| Compound | Case | Functional | Remark | p-projected spin magnetization within the atom's PAW sphere [electrons] |
|---|---|---|---|---|
| alpha-quartz SiO₂ | fluorine–fluorine complex (F_O–F_O), charge -1, spin 1/2, about C1 symmetry, nucleus: O with 2 Si at 1.60 to 1.61 Å, 3.31 Å from the atom with the most spin | DFT-HSE06 | this charge is never the stable one | 0.008 |